Formula  System  Functional  Remark  Result
gas-phase abstraction Rh(MeCp)(chd) + CH3 → Rh(cyclo[CH2CHCHCHCHCH])(MeCp) + CH4  chd: 1,3-cyclohexadiene  r2SCAN-D4//ωB97X-D3(BJ)  the same calculation in ωB97M-V missed its lab check on transition metals' reaction enthalpies  enthalpy change of the reaction at 298 K -85.5 kJ mol⁻¹
reaction RuOF4(g) + SiHCl3(g) → RuO(SiCl3)F3(g) + HF(g)  -  ωB97M-V//ωB97X-D3(BJ)  not checked against measurements; a species has a lower, rearranged form  enthalpy change of the reaction at 298 K -96.9 kJ mol⁻¹; Gibbs free energy of reaction at 100 °C and 1 bar -92.7 kJ mol⁻¹; Gibbs free energy of reaction at 200 °C and 1 bar -90.9 kJ mol⁻¹; Gibbs free energy of reaction at 300 °C and 1 bar -89.1 kJ mol⁻¹; Gibbs free energy of reaction at 400 °C and 1 bar -87.3 kJ mol⁻¹
gas-phase silylation W((CH3)3CN)2(N(CH3)2)2 + Si2H6 → W((CH3)3CN)2(N(CH3)2)(SiH3) + SiH3N(CH3)2  -  r2SCAN-D4//ωB97X-D3(BJ)  not checked against measurements  enthalpy change of the reaction at 298 K 3.4 kJ mol⁻¹
gas-phase ligand exchange between HfH3F and SiH4 to form HfH4 and SiH3F  -  PW6B95-D3(BJ)//ωB97X-D3(BJ)  not checked against measurements  enthalpy change of the reaction at 298 K 130.6 kJ mol⁻¹
protolysis of Rh(C4H6)Cp with HI in the gas phase, yielding Rh(CH2CHCHCH2)I + CpH  -  ωB97M-V//ωB97X-D3(BJ)  this method missed its lab check on transition metals' reaction enthalpies  enthalpy change of the reaction at 298 K 69.4 kJ mol⁻¹; Gibbs free energy of reaction at 100 °C and 1 bar 54.2 kJ mol⁻¹; Gibbs free energy of reaction at 200 °C and 1 bar 50.7 kJ mol⁻¹; Gibbs free energy of reaction at 300 °C and 1 bar 47.4 kJ mol⁻¹; Gibbs free energy of reaction at 400 °C and 1 bar 44.4 kJ mol⁻¹
abstraction TiF4(g) + GeH3(g) → TiF3(g) + GeH3F(g)  -  PBE0-D3(BJ)//ωB97X-D3(BJ)  the same calculation in ωB97M-V missed its lab check on transition metals' reaction enthalpies  enthalpy change of the reaction at 298 K 23.1 kJ mol⁻¹
bimolecular gas-phase insertion step GeH2 + SiBr4 → GeH2BrSiBr3  -  r2SCAN-D4//ωB97X-D3(BJ)  -  enthalpy change of the reaction at 298 K -191.4 kJ mol⁻¹
gas-phase ligand exchange MoCp2Cl2 + Si2H6 → MoHCp2Cl + SiH3SiH2Cl  -  r2SCAN-D4//ωB97X-D3(BJ)  not checked against measurements  enthalpy change of the reaction at 298 K -39.1 kJ mol⁻¹
homogeneous gas-phase protolytic reaction between Al(C2H5)2(NH2) and NH3 producing Al(C2H5)(NH2)2 and C2H6  -  CCSD(T)//ωB97X-D3(BJ)  -  enthalpy change of the reaction at 298 K -99.5 kJ mol⁻¹
homogeneous gas-phase protolytic reaction between SiH2FI and HF producing SiH2F2 and HI  -  PBE0-D3(BJ)//ωB97X-D3(BJ)  -  enthalpy change of the reaction at 298 K -59.7 kJ mol⁻¹
gas-phase oxidative addition Ru(acac)2(CO) + N2H4 → Ru(acac)2(NH2)2(CO)  acac: acetylacetonate  ωB97M-V//ωB97X-D3(BJ)  this method missed its lab check on transition metals' reaction enthalpies; a species has a lower, rearranged form  enthalpy change of the reaction at 298 K 2.1 kJ mol⁻¹; Gibbs free energy of reaction at 100 °C and 1 bar 62.2 kJ mol⁻¹; Gibbs free energy of reaction at 200 °C and 1 bar 78.0 kJ mol⁻¹; Gibbs free energy of reaction at 300 °C and 1 bar 93.5 kJ mol⁻¹; Gibbs free energy of reaction at 400 °C and 1 bar 108.6 kJ mol⁻¹
gas-phase abstraction Rh(MeCp)(chd) + F → Rh(cyclo[C(CH2)CHCHCHCH])(chd) + HF  chd: 1,3-cyclohexadiene  r2SCAN-D4//ωB97X-D3(BJ)  the same calculation in ωB97M-V missed its lab check on transition metals' reaction enthalpies  enthalpy change of the reaction at 298 K -195.4 kJ mol⁻¹
the gas-phase abstraction Co(Me-amd)2 + CH3 → Co(CH3NC(CH3)NCH2)(Me-amd) + CH4  Me-amd: N,N'-dimethylacetamidinate  ωB97M-V//ωB97X-D3(BJ)  this method missed its lab check on transition metals' reaction enthalpies; spin-contaminated  enthalpy change of the reaction at 298 K -85.5 kJ mol⁻¹; Gibbs free energy of reaction at 100 °C and 1 bar -81.9 kJ mol⁻¹; Gibbs free energy of reaction at 200 °C and 1 bar -80.6 kJ mol⁻¹; Gibbs free energy of reaction at 300 °C and 1 bar -79.2 kJ mol⁻¹; Gibbs free energy of reaction at 400 °C and 1 bar -77.6 kJ mol⁻¹
the gas-phase insertion MoOCl4 + GeH2 → MoO(GeH2Cl)Cl3  -  CCSD(T)//ωB97X-D3(BJ)  the same calculation in ωB97M-V missed its lab check on transition metals' reaction enthalpies  enthalpy change of the reaction at 298 K -224.0 kJ mol⁻¹
the gas-phase abstraction AlH(CH3)2 + Br → AlH(CH2)(CH3) + HBr  -  ωB97M-V//ωB97X-D3(BJ)  -  enthalpy change of the reaction at 298 K 52.3 kJ mol⁻¹; Gibbs free energy of reaction at 100 °C and 1 bar 44.3 kJ mol⁻¹; Gibbs free energy of reaction at 200 °C and 1 bar 41.5 kJ mol⁻¹; Gibbs free energy of reaction at 300 °C and 1 bar 38.6 kJ mol⁻¹; Gibbs free energy of reaction at 400 °C and 1 bar 35.5 kJ mol⁻¹
the gas-phase protolysis SiHCl2F + HF → SiCl2F2 + H2  -  r2SCAN-D4//ωB97X-D3(BJ)  -  enthalpy change of the reaction at 298 K -140.7 kJ mol⁻¹
gas-phase abstraction Sc(Me-amd)Cp2 + CH3 → Sc(CH3NC(CH2)NCH3)Cp2 + CH4  Me-amd: N,N'-dimethylacetamidinate  ωB97M-V//ωB97X-D3(BJ)  this method missed its lab check on transition metals' reaction enthalpies  enthalpy change of the reaction at 298 K -34.0 kJ mol⁻¹; Gibbs free energy of reaction at 100 °C and 1 bar -27.5 kJ mol⁻¹; Gibbs free energy of reaction at 200 °C and 1 bar -26.0 kJ mol⁻¹; Gibbs free energy of reaction at 300 °C and 1 bar -24.6 kJ mol⁻¹; Gibbs free energy of reaction at 400 °C and 1 bar -23.1 kJ mol⁻¹
homogeneous gas-phase protolytic reaction between Hf(CH3O)3(NH2) and NH3 producing Hf(CH3O)2(NH2)2 and CH3OH  -  r2SCAN-D4//ωB97X-D3(BJ)  the same calculation in ωB97M-V missed its lab check on transition metals' reaction enthalpies  enthalpy change of the reaction at 298 K 74.4 kJ mol⁻¹
gas-phase protolysis MoCp2Cl2 + HI → MoCpCl2I + CpH  -  ωB97M-V//ωB97X-D3(BJ)  this method missed its lab check on transition metals' reaction enthalpies  enthalpy change of the reaction at 298 K 40.9 kJ mol⁻¹; Gibbs free energy of reaction at 100 °C and 1 bar 20.4 kJ mol⁻¹; Gibbs free energy of reaction at 200 °C and 1 bar 15.4 kJ mol⁻¹; Gibbs free energy of reaction at 300 °C and 1 bar 10.7 kJ mol⁻¹; Gibbs free energy of reaction at 400 °C and 1 bar 6.1 kJ mol⁻¹
gas-phase protolysis of Si(CH3)3(N(CH3)2) by HBr to SiBr(CH3)3 + HN(CH3)2  -  PW6B95-D3(BJ)//ωB97X-D3(BJ)  -  enthalpy change of the reaction at 298 K -55.3 kJ mol⁻¹
gas-phase reaction between Ir(hfac)(CO)2 and Al(CH3)3 that forms Ir(CH3)(CO)2 and Al(hfac)(CH3)2  hfac: hexafluoroacetylacetonate  PBE0-D3(BJ)//ωB97X-D3(BJ)  not checked against measurements  enthalpy change of the reaction at 298 K -17.7 kJ mol⁻¹
abstraction BBr3(g) + GeH3(g) → BBr2(g) + GeH3Br(g)  -  r2SCAN-D4//ωB97X-D3(BJ)  -  enthalpy change of the reaction at 298 K 56.5 kJ mol⁻¹
Cu(Me-amd) + NH2 → Cu(CH3NC(CH2)NCH3) + NH3 in the gas phase  Me-amd: N,N'-dimethylacetamidinate  ωB97M-V//ωB97X-D3(BJ)  this method missed its lab check on transition metals' reaction enthalpies  enthalpy change of the reaction at 298 K -42.5 kJ mol⁻¹; Gibbs free energy of reaction at 100 °C and 1 bar -39.9 kJ mol⁻¹; Gibbs free energy of reaction at 200 °C and 1 bar -39.5 kJ mol⁻¹; Gibbs free energy of reaction at 300 °C and 1 bar -39.3 kJ mol⁻¹; Gibbs free energy of reaction at 400 °C and 1 bar -39.1 kJ mol⁻¹
the gas-phase protolysis SiHCl3 + PH3 → PH2SiHCl2 + HCl  -  CCSD(T)//ωB97X-D3(BJ)  -  enthalpy change of the reaction at 298 K 71.3 kJ mol⁻¹